* solid Ni(C7H14NS2)2 (C7H14NS2 has SMILES CCCCN(CC)C(=S)[S-]), molecular crystal, space group P21/c, 2 formula units per primitive cell: rev-vdW-DF2 mean distance between bonded nickel and sulfur atoms 2.203 Å, minimum intermolecular S–H distance 2.67 Å, min. intermol. H-H dist. 2.22 Å, minimum intermolecular S–C distance 3.48 Å, minimum intermolecular Ni–C distance 4.18 Å